DFT results

Fe5Al4 in I4/mmm was studied in r2SCAN+DMFT at 600 K with a fixed double counting, paramagnetic, where its Eg (DMFT, paramagnetic) equals 0.0 eV, its max. local √⟨m_z²⟩ (DMFT) equals 2.31 μB and its DMFT local moment m_loc on long timescales equals 1.78 μB. Within r2SCAN+DMFT at 600 K with a fixed double counting, paramagnetic, Ti6Fe7Al16 in Fm-3m is found to have an Eg (DMFT, paramagnetic) of 0.0 eV, a DMFT instantaneous local magnetic moment of 1.728 μB and a DMFT local moment m_loc on long timescales of 0.55 μB.